Calculated properties

| crystal | space group | case | theory | remark | result |
|---|---|---|---|---|---|
| GaP | - | Zn interstitial (Zn<sub>i</sub>) | DFT-HSE06 | a lower state may be missing; a further charge may be stable; this method missed its lab check | highest stable charge state 2 e |
| rutile GeO<sub>2</sub> | P4<sub>2</sub>/mnm | Mo incorporated on the Ge sublattice (Mo<sub>Ge</sub>) | r2SCAN with HSE06 band edges | such peaks were too low in GaN | E<sub>em</sub> (radiative e⁻ capture, initial charge +2) 1.99 eV |
| the reaction Al(Me-amd)(C2H5)2* → Al(C2H5)2* + Me-amd* on Al/Sc-terminated Al3Sc(111) | - | Me-amd: N,N'-dimethylacetamidinate | harmonic transition-state theory on optB88-vdW//rev-vdW-DF2 | the same calculation in rev-vdW-DF2 missed its lab check on barriers | log10(k<sub>1</sub>/s⁻¹), forward step, T = 200 °C 10.9; log10(k<sub>1</sub>/s⁻¹), forward step, T = 300 °C 11.3; log10(k<sub>1</sub>/s⁻¹), forward step, T = 400 °C 11.6; lg(k<sub>rev</sub>/s⁻¹) at 300 °C, site-normalised, unit coverages 8.3; log10 of the fraction of gas-phase collisions with the surface that lead to reaction at 300 °C 0.0 |
| In-Zn-O in the amorphous phase (In:Zn at. ratio 2:1) | - | In atom (with a share of the trapped electrons; neighbours O at 2.14, 2.14, 2.16 and 2.16 Å; nearest metal In at 2.80 Å; 3.5 Å from the defect) at interstitial H (charge -1; as a hydroxyl; nearest metals In at 2.5 Å, In at 2.8 Å, In at 2.8 Å, In at 3.1 Å and In at 3.4 Å) | DFT-r2SCAN | not checked against measurements; a learned potential made the glass; metals trap two of the electrons, and in HSE06 such forms are almost never as stable as charge +1; includes a lasting rearrangement of the glass; without the cell's charged background, about 0.2 eV higher per unit of positive charge; with the core hole its sign may differ | initial-state ΔBE(In 1s) vs. the In mean in the defect-free film -0.03 eV; initial-state In 1s core-level binding energy shift relative to the same atom in the defect-free structure 0.49 eV |